Calculated properties

Bi2OSe2 in P4/nmm | vdW-DF-cx | density 8.26 g cm⁻³ | ΔE vs. competing phases 38 meV per atom
naldrettite (Pd2Sb), (010)-oriented surface | RPA, on RPBE's structures | hydrogen adsorption energy in the random phase approximation -0.36 eV | E_ads^RPA(CO) -0.72 eV | ΔE_H* − ΔE_CO* at the RPA level 0.37 eV
KLaSi(CN2)4 in P21212 | r²SCAN | V/N 16.6 A^3/atom
YNiRh2B in P4/mmm, (221)-oriented surface, without spin polarization | r²SCAN | work function Φ 3.90 eV
Sr4Sn11MoO16 in P1 | r²SCAN | density 5.72 g cm⁻³ | atomisation energy per atom 4.68 eV/atom
MgCd2ZnSe4 in I-4, Na substituting for Zn (NaZn) | the study of a defect (r2SCAN+rVV10, against HSE06's band edges, with one trapped carrier's self-interaction removed) | ΔH_f of the defect at E_F = E_VBM + E_g/2 in its most favorable growth limit 0.79 eV | E_form (lowest-energy defect site, midgap E_F, growth conditions favouring the defect) 0.79 eV
Mn6AuAs7O24 in P21/m | r2SCAN+U | bulk modulus B_0 79 GPa
ZrPtGa in Pnma, (112)-oriented surface | r²SCAN | work function Φ 4.29 eV